DFT results

We ran transition-state theory on r2SCAN+rVV10 (no better than guessing on published processes) on the initial uptake of tricarbonyl(trimethylenemethane)ruthenium after the inhibitor aniline (100 Pa; a layer with a one-molecule gap in each cell wherever it stays) on bare Ru(0001) versus dried amorphous SiO2, with strained, exposed Si and 1.4 free OH per nm² (precursor supplied at 10 Pa) (remark: this method missed its lab check on sticking probabilities; first steps on ideal surfaces, not a film's selectivity; one patch of a glass that a learned potential made; the limits are for a further step that takes 1 s or no time; the slab has a lower form; this approach missed its lab check on selectivity; uptake on Ru(0001) may be too high) and found that its lower limit of log10 of the uptake rate on Ru(0001) over that on dried SiO2 (350 °C) is 7.2 and its upper limit of log10 of the uptake rate on Ru(0001) over that on dried SiO2 (350 °C) is 11.8.